Relaxed structures from a DFT study of these cases:
- HfCl4 adsorbed on a full inhibitor layer of butylsilane (bound by SiH3(nBu) → SiC4H10* + H2; 6.3 per nm²) on bare Ru(0001)
- the reaction HfCl4 → HfCl3* + Cl* at a full inhibitor layer of butylsilane (bound by SiH3(nBu) → SiC4H10* + H2; 6.3 per nm²) on bare Ru(0001)
- the reaction Ru-[C4H10Si]* + HfCl4 → Ru-HfCl3* + [C4H10Si]Cl at a full inhibitor layer of butylsilane (bound by SiH3(nBu) → SiC4H10* + H2; 6.3 per nm²) on bare Ru(0001)
- HfCl4 adsorbed on a full inhibitor layer of butylsilane (bound by SiH3(nBu) → SiC4H10* + H2; 6.3 per nm²), less one molecule per cell, on bare Ru(0001)
- the reaction HfCl4 → HfCl3* + Cl* at a full inhibitor layer of butylsilane (bound by SiH3(nBu) → SiC4H10* + H2; 6.3 per nm²), less one molecule per cell, on bare Ru(0001)
- the reaction [C4H9Si]H* + HfCl4 → [C4H9Si]HfCl3* + HCl at a full inhibitor layer of butylsilane (bound by SiH3(nBu) → SiC4H10* + H2; 6.3 per nm²), less one molecule per cell, on bare Ru(0001)

They can include metastable forms and reference structures, such as a clean host or a free molecule. Learned potentials proposed many of the starting structures, and made any amorphous part.

A slab (C36H90Ru100Si9), relaxed in r2SCAN+rVV10 with the first 50 atoms held:
235
Lattice="13.485 0 0 -6.7425 11.6784 0 0 0 27.5" pbc="T T F"
Ru 0 1.557 6
Ru 2.697 1.557 6
Ru 5.394 1.557 6
Ru 8.091 1.557 6
Ru 10.788 1.557 6
Ru -1.349 3.893 6
Ru 1.348 3.893 6
Ru 4.045 3.893 6
Ru 6.742 3.893 6
Ru 9.439 3.893 6
Ru -2.697 6.229 6
Ru 0 6.229 6
Ru 2.697 6.229 6
Ru 5.394 6.229 6
Ru 8.091 6.229 6
Ru -4.046 8.564 6
Ru -1.349 8.564 6
Ru 1.348 8.564 6
Ru 4.045 8.564 6
Ru 6.742 8.564 6
Ru -5.394 10.9 6
Ru -2.697 10.9 6
Ru 0 10.9 6
Ru 2.697 10.9 6
Ru 5.394 10.9 6
Ru 1.348 0.779 8.126
Ru 4.045 0.779 8.126
Ru 6.742 0.779 8.126
Ru 9.439 0.779 8.126
Ru 12.136 0.779 8.126
Ru 0 3.114 8.126
Ru 2.697 3.114 8.126
Ru 5.394 3.114 8.126
Ru 8.091 3.114 8.126
Ru 10.788 3.114 8.126
Ru -1.349 5.45 8.126
Ru 1.348 5.45 8.126
Ru 4.045 5.45 8.126
Ru 6.742 5.45 8.126
Ru 9.439 5.45 8.126
Ru -2.697 7.786 8.126
Ru 0 7.786 8.126
Ru 2.697 7.786 8.126
Ru 5.394 7.786 8.126
Ru 8.091 7.786 8.126
Ru -4.046 10.121 8.126
Ru -1.349 10.121 8.126
Ru 1.348 10.121 8.126
Ru 4.045 10.121 8.126
Ru 6.742 10.121 8.126
Ru 10.793 1.546 10.231
Ru -0.006 1.551 10.236
Ru 2.701 1.557 10.229
Ru 8.099 1.557 10.217
Ru -1.346 3.911 10.229
Ru 1.348 3.893 10.228
Ru 4.066 3.892 10.187
Ru 6.731 3.88 10.249
Ru 9.448 3.905 10.234
Ru -2.676 6.223 10.2
Ru 2.699 6.234 10.223
Ru 5.385 6.238 10.237
Ru 8.096 6.221 10.235
Ru -4.044 8.578 10.237
Ru -1.365 8.57 10.235
Ru 1.348 8.563 10.242
Ru 4.068 8.556 10.194
Ru 6.725 8.556 10.248
Ru -5.389 10.897 10.249
Ru -2.689 10.901 10.204
Ru -0.008 10.88 10.23
Ru 2.69 10.91 10.238
Ru 5.391 10.911 10.23
Ru 5.385 1.562 10.256
Ru -0.017 6.221 10.251
Ru 6.813 0.717 12.32
Ru 9.445 0.737 12.304
Ru 12.114 0.779 12.332
Ru 2.701 3.106 12.288
Ru 8.098 3.077 12.33
Ru 10.756 3.051 12.348
Ru 1.36 5.443 12.348
Ru 4.018 5.403 12.331
Ru 9.434 5.438 12.329
Ru -2.723 7.751 12.338
Ru 2.694 7.786 12.341
Ru 8.103 7.768 12.341
Ru 1.365 10.119 12.3
Ru 3.991 10.085 12.303
Ru 4.03 0.725 12.354
Ru 1.388 0.752 12.38
Ru 0.03 3.071 12.39
Ru 5.383 3.086 12.392
Ru -1.37 5.437 12.419
Ru 6.766 5.415 12.409
Ru 0.006 7.783 12.398
Ru 5.374 7.778 12.399
Ru -4.02 10.111 12.352
Ru 6.749 10.099 12.393
Ru -1.368 10.163 12.352
H 8.049 0.025 13.436
H 3.946 3.943 13.402
H -2.771 6.258 13.422
H 3.987 8.598 13.405
H 10.649 2.746 13.975
H 8.133 2.925 14.02
H 8.188 7.667 14.037
Si 5.469 1.386 14.08
Si 1.456 2.424 14.13
Si -1.342 3.801 14.124
Si 8.152 4.665 14.133
H 1.407 5.383 14.057
Si 5.338 6.163 14.102
Si 1.389 7.109 14.138
Si -1.432 8.606 14.087
Si -5.362 9.406 14.138
Si 5.282 10.909 14.06
H 1.453 0.741 14.151
H 3.688 10.071 15.589
H 7.147 1.826 15.685
H 3.104 3.15 15.668
C 6.187 1.31 15.832
C 2.024 3.035 15.826
H 1.637 4.064 15.824
H 9.767 5.018 15.84
H 3.837 5.413 15.807
C 4.604 10.635 15.802
H 10.442 0.911 15.924
C 8.73 4.674 15.943
C 4.856 5.805 15.899
H -2.803 7.816 15.892
C -1.866 8.391 15.921
H 6.455 0.261 16.004
C -1.46 3.513 16
C 1.418 7.103 16.02
C 7.961 9.287 16.011
H 7.059 8.672 16.125
H -0.854 2.617 16.17
H 10.995 3.197 16.188
H 5.462 4.951 16.218
H 8.789 3.628 16.271
H 2.235 6.453 16.345
H 0.502 6.565 16.284
H 0.816 9.174 16.323
H -2.746 10.337 16.256
H -1.13 7.734 16.388
H -4.7 8.673 16.391
H 5.246 9.977 16.393
H -6.35 11.263 16.367
C 10.996 0.222 16.576
H 7.857 6.527 16.619
H 4.284 7.763 16.586
H 5.083 2.89 16.818
H -1.643 5.508 16.815
C 1.455 8.418 16.799
H 2.465 8.836 16.786
C -2.048 9.655 16.759
H -1.098 10.198 16.815
H 11.911 0.749 16.863
H -0.023 4.849 16.895
C 4.895 6.923 16.933
C -5.669 10.552 16.85
H -4.706 11.066 16.911
C 5.478 1.894 17.047
C -1.077 4.587 17.008
C 8.045 5.521 17.007
H 5.911 7.313 17.034
C 1.794 2.41 17.196
H 4.615 1.276 17.316
H 2.36 1.477 17.277
H 7.069 5.097 17.258
H 0.746 2.14 17.351
H 2.455 11.2 17.491
C 3.421 11.6 17.815
H 7.267 2.65 17.944
H 9.502 1.958 18.148
H 3.294 3.644 18.094
H 9.839 6.076 18.054
H -3.494 8.836 18.129
C 6.433 2 18.233
H 1.683 4.313 18.176
H 3.39 6.084 18.219
H 0.005 7.734 18.212
C 1.001 8.187 18.24
C -2.53 9.356 18.177
H 6.38 9.642 18.16
C 2.249 3.38 18.286
C 8.868 5.621 18.286
C 4.41 6.473 18.307
C 7.305 10.223 18.253
H 6.879 1.015 18.418
C -1.319 4.135 18.445
H 3.909 10.801 18.388
H -0.738 3.225 18.631
H 11.118 3.845 18.551
H 5.023 5.626 18.64
H -1.838 8.65 18.648
H 0.421 10.241 18.626
H -3.355 11.316 18.617
H 13.083 0.44 18.689
C 9.95 1.133 18.709
H 9.081 4.609 18.65
H 1.65 7.432 18.699
H -5.46 9.558 18.742
H 7.912 7.42 19.023
H 3.888 8.455 19.006
C -2.653 10.599 19.049
H 10.897 1.49 19.12
C 0.968 9.431 19.116
H -1.689 11.104 19.145
C -6.428 11.43 19.142
H 1.236 0.306 19.317
H -1.566 6.097 19.334
C 4.454 7.584 19.346
H 1.972 9.798 19.332
H 5.352 3.514 19.351
H 0.082 5.478 19.422
C 8.166 6.417 19.376
H 9.286 0.904 19.546
C 5.794 2.526 19.509
C -0.971 5.191 19.483
H 5.48 7.909 19.531
C 2.107 2.867 19.71
H 7.235 5.93 19.679
H 4.999 1.864 19.856
H 2.683 1.952 19.862
H 1.065 2.647 19.955
H 0.476 9.228 20.07
H -3.004 10.353 20.053
H 6.659 11.13 20.114
H 6.528 2.618 20.313
H 8.792 6.523 20.265
H 4.029 7.262 20.299
H 2.469 3.606 20.429
H -1.16 4.833 20.497

A slab (C36Cl3H89HfRu100Si9), relaxed in r2SCAN+rVV10 with the first 50 atoms held:
238
Lattice="13.485 0 0 -6.7425 11.6784 0 0 0 32.5" pbc="T T F"
Ru 0 1.557 6
Ru 2.697 1.557 6
Ru 5.394 1.557 6
Ru 8.091 1.557 6
Ru 10.788 1.557 6
Ru -1.349 3.893 6
Ru 1.348 3.893 6
Ru 4.045 3.893 6
Ru 6.742 3.893 6
Ru 9.439 3.893 6
Ru -2.697 6.229 6
Ru 0 6.229 6
Ru 2.697 6.229 6
Ru 5.394 6.229 6
Ru 8.091 6.229 6
Ru -4.046 8.564 6
Ru -1.349 8.564 6
Ru 1.348 8.564 6
Ru 4.045 8.564 6
Ru 6.742 8.564 6
Ru -5.394 10.9 6
Ru -2.697 10.9 6
Ru 0 10.9 6
Ru 2.697 10.9 6
Ru 5.394 10.9 6
Ru 1.348 0.779 8.126
Ru 4.045 0.779 8.126
Ru 6.742 0.779 8.126
Ru 9.439 0.779 8.126
Ru 12.136 0.779 8.126
Ru 0 3.114 8.126
Ru 2.697 3.114 8.126
Ru 5.394 3.114 8.126
Ru 8.091 3.114 8.126
Ru 10.788 3.114 8.126
Ru -1.349 5.45 8.126
Ru 1.348 5.45 8.126
Ru 4.045 5.45 8.126
Ru 6.742 5.45 8.126
Ru 9.439 5.45 8.126
Ru -2.697 7.786 8.126
Ru 0 7.786 8.126
Ru 2.697 7.786 8.126
Ru 5.394 7.786 8.126
Ru 8.091 7.786 8.126
Ru -4.046 10.121 8.126
Ru -1.349 10.121 8.126
Ru 1.348 10.121 8.126
Ru 4.045 10.121 8.126
Ru 6.742 10.121 8.126
Ru 10.774 1.546 10.235
Ru 0.003 1.551 10.227
Ru 8.091 1.554 10.231
Ru -1.344 3.906 10.232
Ru 1.354 3.885 10.219
Ru 4.049 3.906 10.175
Ru 6.745 3.886 10.235
Ru 9.433 3.894 10.227
Ru -2.67 6.219 10.187
Ru -0.012 6.216 10.244
Ru 2.704 6.237 10.219
Ru 5.384 6.238 10.246
Ru 8.094 6.219 10.227
Ru -4.045 8.579 10.22
Ru -1.352 8.56 10.209
Ru 1.344 8.569 10.248
Ru 4.059 8.563 10.193
Ru 6.728 8.562 10.237
Ru -5.387 10.9 10.249
Ru -2.684 10.905 10.237
Ru 2.689 10.904 10.237
Ru 5.39 10.908 10.227
Ru 2.708 1.552 10.253
Ru 5.397 1.552 10.255
Ru -0.001 10.892 10.25
Ru 9.453 0.758 12.302
Ru 12.125 0.792 12.304
Ru 2.712 3.098 12.294
Ru 5.371 3.108 12.317
Ru 10.79 3.07 12.339
Ru 1.377 5.429 12.33
Ru 4.02 5.421 12.346
Ru 9.448 5.45 12.281
Ru -2.72 7.75 12.29
Ru 2.695 7.768 12.334
Ru 8.109 7.777 12.34
Ru -4.027 10.096 12.312
Ru 1.388 10.123 12.324
Ru 4.033 10.116 12.312
Ru 4.05 0.731 12.368
Ru 1.364 0.762 12.37
Ru 6.732 0.802 12.403
Ru 0.034 3.074 12.385
Ru -1.355 5.433 12.425
Ru 6.776 5.441 12.4
Ru 0.018 7.747 12.385
Ru 5.382 7.79 12.377
Ru -1.381 10.078 12.373
Ru 6.753 10.112 12.407
Ru 8.112 3.085 12.549
H 4.001 3.843 13.391
H -2.765 6.223 13.373
H 4.001 8.603 13.385
H 9.01 2.159 13.614
H 10.774 2.886 13.993
H 1.444 5.316 14.013
H 8.184 7.689 14.036
Si 1.464 2.447 14.142
Si 8.239 4.861 14.146
Si 5.364 6.231 14.098
Si -1.445 8.441 14.114
Si -5.322 9.434 14.139
Si 5.294 10.975 14.082
H 1.355 0.778 14.15
Si 6.521 2.393 14.185
Si -1.279 3.816 14.165
Si 1.401 7.048 14.152
Hf -0.512 11.173 14.625
Cl 1.774 10.292 14.707
Cl 4.014 0.517 14.994
H -3.095 7.512 15.564
H 2.988 3.363 15.705
H 9.926 5.368 15.761
C -2.055 7.772 15.788
C 1.939 3.082 15.861
H 1.392 4.033 15.888
C 8.942 4.912 15.911
H 3.855 5.765 15.891
C 4.925 5.995 15.913
H -1.54 6.813 15.899
C -1.437 3.376 16.032
C 1.341 6.838 16.036
C -5.315 9.275 16.013
C 5.261 11.113 15.963
H -0.795 2.494 16.142
C 6.651 2.684 16.061
H 11.028 2.99 16.131
H 6.977 3.724 16.086
H 9.136 3.855 16.129
H 12.8 0.162 16.171
H 10.287 0.745 16.19
H 5.407 5.063 16.22
H 0.332 6.443 16.194
H -4.579 8.502 16.245
H 7.197 8.805 16.2
H 2.006 5.999 16.268
H 7.536 2.103 16.353
H 5.611 10.163 16.378
H 4.685 8.012 16.649
H -5.62 11.346 16.61
H 3.242 10.771 16.661
C 3.996 11.558 16.694
H 1.03 8.861 16.758
C 5.193 7.085 16.942
H -2.429 9.583 16.885
H 4.82 3.315 17.019
H 8.305 6.647 17.021
H 6.259 7.32 16.976
C 1.586 7.965 17.034
H 2.64 8.262 17.016
C -5.132 10.442 16.979
H 5.069 1.585 17.089
C 5.583 2.541 17.146
H -0.164 4.75 17.124
H -1.848 5.203 17.099
C 8.262 5.558 17.116
C -1.962 8.609 17.051
H -4.073 10.701 17.062
Cl -0.121 11.263 17.063
C 1.808 2.397 17.219
C -1.176 4.345 17.18
H 7.201 5.307 17.161
H 2.508 1.559 17.283
H -0.921 8.833 17.273
H 0.808 1.973 17.356
H -3.641 7.743 18.076
C 11.021 0.224 18.151
H 11.834 0.956 18.197
H 3.12 3.777 18.207
H 1.453 4.277 18.2
H 6.737 9.814 18.241
C 2.098 3.404 18.337
H 3.67 6.44 18.304
C 4.741 6.659 18.334
C -2.587 7.959 18.273
H 9.415 1.655 18.358
C 8.914 5.13 18.426
H 9.979 5.353 18.378
H -2.108 6.99 18.443
H 0.124 7.281 18.449
C -5.69 10.073 18.351
H 7.081 1.958 18.544
C 6.25 2.668 18.516
C -1.37 3.681 18.542
H 8.836 4.04 18.514
C 1.183 7.566 18.452
H -0.701 2.819 18.603
H 11.101 3.274 18.599
H 6.691 3.664 18.615
H 5.231 5.711 18.588
H -5.194 9.16 18.699
H 4.651 11.009 18.667
H 1.727 6.665 18.759
H 8.983 0.031 18.866
C 9.792 0.763 18.867
H 0.634 0.378 19.099
H 4.614 8.668 19.13
H 0.831 9.571 19.182
C 5.037 7.698 19.404
H -2.883 9.811 19.357
C -5.547 11.168 19.391
H 6.113 7.835 19.529
C 1.409 8.686 19.457
C -2.454 8.82 19.521
H 2.461 8.98 19.485
H -4.502 11.466 19.509
H 4.836 1.432 19.584
H 8.387 6.88 19.595
C 5.33 2.402 19.694
C -1.115 4.596 19.732
H -0.122 5.049 19.682
C 8.31 5.791 19.655
C 1.924 2.876 19.753
H 4.558 3.166 19.784
H -1.843 5.407 19.784
H 7.251 5.543 19.763
H -1.404 8.961 19.786
H 10.01 1.036 19.902
H 2.567 2.018 19.944
H 0.896 2.565 19.943
H 4.619 7.414 20.372
H -2.961 8.371 20.379
H -5.916 10.847 20.368
H 2.172 3.646 20.487
H 1.121 8.388 20.467
H 5.889 2.386 20.632
H 8.819 5.472 20.567
H -1.178 4.041 20.671
